Simulation summary

We ran r2SCAN+rVV10 on the reaction O-H* + O-Mg(OH)* → (O)2Mg* + H2O (condensation; following O-H* + MgCp2 → O-Mg(C5H5)* + CpH and then O-Mg(C5H5)* + H2O → O-Mg(OH)* + CpH; the grafted Mg is bonded to two O and one OH of the surface) on hydroxylated monoclinic HfO2(-111), with 2.3 terminal OH and 2.3 bridging OH per nm² (computational cell spanning 1.31 nm^2) (remark: charges from the smooth valence density) and found that its Bader atomic charge on the reacting Hf centre at the saddle point is 2.65 e, its Bader atomic charge on the reacting Mg centre at the saddle point is 1.68 e and its Bader atomic charge on the reacting H centre at the saddle point is 0.63 e.